monoclinic Ca₄RhSn (C2/c, No. 15)
functional: r²SCAN+rVV10
heat of formation: -0.51 eV atom⁻¹

Ag2MnGeTe4 (I-42m)
functional: DFT (r2SCAN)
heat of formation: -0.21 eV atom⁻¹

HgZnSe2 (P-4m2)
functional: r²SCAN+rVV10
heat of formation: -0.51 eV atom⁻¹

trigonal CuScS₂ (P3m1, No. 156)
functional: hybrid DFT (HSE06)
heat of formation: -1.49 eV atom⁻¹